DFT results

- InGaO3 in R-3, +1.2% biaxial strain in the (0001) plane: HSE06@PBE computed electronic band gap 2.8 eV [measured: unstrained InGaO3 (β-Ga2O3 type, C2/m): band gap 3.3 eV (approximate)]
- In2GaAlO6 in Cm, +0.5% biaxial strain in the (100) plane: PBE CBM effective mass 0.22 m0
- monoclinic InGa₂Al₃P₆ in Cm, uniaxial [001] strain of -0.8%: SevenNet-l3i5 (machine-learned potential) cell volume per atom 22 Å^3/atom
- hexagonal SnC in P6₃mc, at 4 GPa: HSE06@PBE computed electronic band gap 1.9 eV
- rhombohedral KAgBrI in R3m, at 1 GPa: PBE volume change -4.655 %
- tetragonal RbZn₄As₃ in P4/mmm, under biaxial strain of +0.75% in the (001) plane: PET-OMat-S (machine-learned potential) (remark: without LO-TO splitting) highest optical phonon frequency at Γ 209 1/cm
- tetragonal Fe₂Co₂PtNi₃ in P4mm, uniaxial [001] strain of -3%: PBE cell volume per atom 12 Å^3/atom
- orthorhombic In₄PAs₂Sb in Pmm2, under biaxial strain of +2.4% in the (001) plane: GFN1-xTB (tight binding) cell volume per atom 29 Å^3/atom
- cubic Laves phase MgCu₂, at 5 GPa: PBE density of states N(E) averaged over approximately EF ± 0.2 eV 0.406 states/eV per atom
- WNbO4 in Cmmm, -1% uniaxial strain along [010]: LDA density of states N(E) averaged over approximately EF ± 0.2 eV 0.464 states/eV per atom, strain-induced change in total energy 1.995 meV atom⁻¹, σ_uniaxial (tensile > 0) -5.789 GPa
- tetragonal Hg₂SSe in P4̄m2: revPBE computed electronic band gap 0.0 eV
- CdZnS2 in P-4m2: PBEsol frequency of the lowest Γ-point optical mode (negative values denote imaginary frequencies) 61.84 1/cm, mean electronic dielectric constant ε∞ 6.271, n_avg (long-wavelength limit, mean over directions) 2.504
- tetragonal Hf₃TiCN₃ in I4mm: PBEsol E_f -1.9 eV/atom
- tetragonal WReO₆ in P4/mmm, under biaxial strain of -1.5% in the (110) plane: WC density of states N(E) averaged over approximately EF ± 0.2 eV 0.156 states/eV per atom, strain-induced change in total energy 9.030 meV atom⁻¹, mean in-plane stress σ∥ (positive = tensile) -7.263 GPa
- monoclinic Li₄VCO₆ in C2: PBEsol total magnetic moment per atom 0.1 μ_B/atom
- hexagonal Na₂SrSnO₄ in P6̄m2, +1.6% [0001] uniaxial strain, lateral dimensions fixed: PET-MAD-S 1.6+D3(BJ) (machine-learned potential) strain-induced change in total energy 2.007 meV atom⁻¹, σ_uniaxial (tensile > 0) 2.410 GPa
- trigonal Hf₃SnS₃Se₅ in P3m1: LAK computed electronic band gap 1.1 eV
- α-TeO2 in P41212, -3.6% uniaxial strain along [110]: PBEsol (remark: doubtful) ⟨dNN⟩ 1.922 Å, shortest O–neighbor distance in the first coordination shell 1.921 Å
- monoclinic Ta₂WS₆ in Cm: PBE+D3(BJ) lattice parameter a 5.641 Å, lattice parameter b 9.772 Å, c lattice constant 6.216 Å, mass density 7.508 g/cm³, ⟨dNN⟩ 2.428 Å, ∠(a, c) of the conventional cell 107.7 deg
- trigonal Zn₂GeTe₃ in P3m1: HSE06@PBE computed lowest direct band-gap energy E_dir 1.734 eV
- rhombohedral Al₄C₂Si in R3m: PBE lattice parameter a 3.205 Å, c lattice constant 33.66 Å, mass density 2.662 g/cm³, ⟨dNN⟩ 2.146 Å
- tetragonal Ca₂ZrPbO₆ in P4/mmm: PBE G_VRH 65.31 GPa, polycrystalline Young's modulus (Hill) 169.0 GPa, second-order elastic constant C11 221.3 GPa, second-order elastic constant C12 121.5 GPa, second-order elastic constant C13 68.88 GPa
- Rb3MnF6 in I4/mmm: PBEsol highest spin moment of any atom 3.627 Bohr magnetons
- magnetite (Fe₃O₄) in Fd3̄m, uniaxial [001] strain of -2%: SevenNet-l3i5 (machine-learned potential) strain-induced change in total energy 1.252 meV atom⁻¹, σ_uniaxial (tensile > 0) -1.761 GPa